DFT results

crystal  space group  system  method  remark  density of states within about 0.2 eV of the Fermi level [states/eV per atom]
Ba2 O6 Sn1 Ta1  P4/mmm  +1.2% biaxial strain parallel to (001)  PBEsol  doubtful  0.100